Calculations on BiSiTe3(10-17) [R-3] (Te termination above Te (out of SiTe), Si (out of SiTe), BiTe and Te, from the bulk band edges) with HSE yield an electron affinity of 3.95 eV.